First-principles data

| Formula | Symmetry | Case | Method | Result |
|---|---|---|---|---|
| W₂Mo₂S₅Te₃ | Cm, No. 8 | under biaxial strain of -0.75% in the (010) plane | PBE+D3(BJ) | longest Mo bond length in the first coordination shell 2.732 Å; out-of-plane strain ε⊥ for the (010) orientation 0.190 % |
| NbMoAs₂ | Pmm2, No. 25 | under biaxial strain of +3% in the (010) plane | DFT-PBEsol | longest Mo bond length in the first coordination shell 2.574 Å; out-of-plane strain ε⊥ for the (010) orientation -2.350 % |
| WMoSSe₃ | Cm, No. 8 | under biaxial strain of -1.6% in the (100) plane | PBE+D3(BJ) | longest Mo bond length in the first coordination shell 2.526 Å; out-of-plane strain ε⊥ for the (100) orientation 0.630 % |
| Mo₅B₆ | Cmmm, No. 65 | under biaxial strain of -3% in the (001) plane | DFT-PBEsol | longest Mo bond length in the first coordination shell 2.429 Å; out-of-plane strain ε⊥ for the (001) orientation 3.163 % |